Formula & Method & Remark & Result \\
\hline
C2/m Ga2O3(100) on P42/mnm TiO2(100) & r²SCAN+rVV10 & - & work of separation 0.819 J/m²; shortest distance across 1.88 Å; interface dipole -0.764 eV \\
CsCl(110)/Ba₃TiS₅(001), fit 2 & r²SCAN+rVV10 with HSE06 band edges & - & valence offset (film less substrate) -2.74 eV; conduction offset (film less substrate) 1.64 eV \\
Co₃O₄(110)/LiCoO₂(101̄4), fit 2 & r²SCAN+rVV10 & - & work of separation 1.55 J/m²; shortest distance across 1.85 Å; interface dipole 0.832 eV \\
AlP(111)A/RbTmO₂(101̄4) & r²SCAN+rVV10 with HSE06 band edges & 4f levels left out & valence offset (film less substrate) 2.83 eV; conduction offset (film less substrate) -0.0213 eV \\
P-3m1 SrZn2As2(10-11) on I-42d AgAlS2(110) & r²SCAN+rVV10 & - & work of separation 0.604 J/m²; shortest distance across 2.45 Å; interface dipole -1.24 eV \\
ferroelectric orthorhombic HfO₂(100)/GeSb₂Te₄(0001) & r²SCAN+rVV10 & - & work of separation 0.341 J/m²; shortest distance across 3.04 Å; interface dipole 0.713 eV \\
Cr₂AlC(0001)/Gd₃GaO₆(110) & r²SCAN+rVV10 & - & shortest distance across 1.95 Å; interface dipole 1.81 eV \\
TaSi₂(0001)/VH₂(110) & r²SCAN+rVV10 & - & work of separation 3.77 J/m²; shortest distance across 2.02 Å; contact potential 0.404 eV \\
PrMg₂(110)/ferroelectric orthorhombic ZrO₂(110) interface & r²SCAN+rVV10 with HSE06 band edges & this method failed a lab check: a barrier's change between two metals on one substrate; 4f levels left out & electron barrier 1.01 eV; hole barrier 4.49 eV \\
MoSi₂(001)/In₂Si₂O₇(010) interface & r²SCAN+rVV10 with HSE06 band edges & this method failed a lab check: a barrier's change between two metals on one substrate & electron barrier 0.422 eV; hole barrier 4.36 eV \\
BaMgF₄(010)/Cu₂O(110) & r²SCAN+rVV10 & - & shortest distance across 1.93 Å; interface dipole -0.365 eV \\
WSe₂(0001)/Al₅C₃N(0001) & r²SCAN+rVV10 with HSE06 band edges & - & valence offset (film less substrate) -0.443 eV; conduction offset (film less substrate) -1.33 eV \\